Simulation summary

Calculations on a thin film exposing the (110) face of PtAl (around 13 angstroms thick, outermost aluminum swapped out for manganese) with PBE+rVV10L yield a work function of 4.75 eV.

With PBE+rVV10L, we obtain for the (11-20) face of GeSiCSn (No. 156) (t_film = 7.5 Å) an electron affinity (EA) of 4.44 eV.

Calculations on the (11-20) face of quicksilver (No. 191) (t_film = 5.6 Å) with DFT-PBEsol yield a calculated minimum vertical band gap of 0.727 eV.

With DFT (LDA), we obtain for the (11-20) face of SnSiC2 (No. 160) (t_film = 8.3 Å) an IP of 5.07 eV.